Simulation summary

formula & space group & case & method & result \\
\hline
Ti2TaNbCo12 & P4/mmm & Ag substituting for Ti, 1 in 4 & MGGAC & density of states within about 0.4 eV of the Fermi level 0.657 states/eV per atom; spin polarisation near the Fermi level -80.99 %; net spin moment of the cell 21.4 μB; largest spin moment on one atom 1.421 μB \\
Ca3Pd4Al4 & I-42m & - & SCAN+rVV10 & density of states within about 0.4 eV of the Fermi level 0.458 states/eV per atom \\
tetragonal FeCoGa intermetallic & I4mm & neutral Fe monovacancy, simulation box of 27 atoms & GGA-PBEsol & density of states within about 0.4 eV of the Fermi level 0.787 states/eV per atom; spin polarisation near the Fermi level -36.69 %; net spin moment of the cell 27.31 μB; largest spin moment on one atom 2.254 μB \\
tetragonal TiTa2W5 intermetallic & I4/mmm & neutral W-on-Ti antisite defect, simulation box of 32 atoms & HISS & density of states within about 0.4 eV of the Fermi level 0.618 states/eV per atom \\
BaNi2Cu3 & Cmcm & Pd substituting for Ni, 1 in 8 & SCAN+rVV10 & density of states within about 0.4 eV of the Fermi level 0.679 states/eV per atom \\
orthorhombic Ta4NbMo3 intermetallic & Pmmm & neutral Mo-on-Ta antisite defect (next to 4 Mo and 4 Nb), simulation box of 32 atoms & r²SCAN & density of states within about 0.4 eV of the Fermi level 0.866 states/eV per atom \\
tetragonal Sc2AgGa intermetallic & P4/mmm & substitutional Ge on the Ga site, substituted fraction x = 1/8 & HSE & density of states within about 0.4 eV of the Fermi level 0.479 states/eV per atom \\
orthorhombic W3Ir2Ni intermetallic & Amm2 & - & GGA-PBEsol & density of states within about 0.4 eV of the Fermi level 0.728 states/eV per atom \\
Ti3WAl2C2 & P3m1 & Ag substituting for Ti (site 2 of 3), 1 in 12 & r²SCAN & density of states within about 0.4 eV of the Fermi level 0.433 states/eV per atom \\
monoclinic Pd5Te (palladium telluride) & C2/m & - & GGA-PBEsol & density of states within about 0.4 eV of the Fermi level 0.632 states/eV per atom; shear modulus (Hill average) 41.04 GPa; Young's modulus (Hill average) 113.7 GPa; Poisson's ratio (Hill average) 0.386; longitudinal speed of sound in a polycrystal 4.359 km/s; transverse speed of sound in a polycrystal 1.881 km/s \\
trigonal YGaGe (yttrium gallium germanide) & P3m1 & neutral Ga-on-Ge antisite defect, simulation box of 24 atoms & r²SCAN-L & density of states within about 0.4 eV of the Fermi level 0.203 states/eV per atom \\
tetragonal Y5Al3C4 (yttrium aluminum carbide) & P4/mbm & substitutional B on the C site (next to 2 Al), 12.5% B-doped & AM05 & density of states within about 0.4 eV of the Fermi level 0.376 states/eV per atom \\